HSE06 run on BaPb2Ti2O7 (space group Imm2) finished: theoretical Eg = 3.61 eV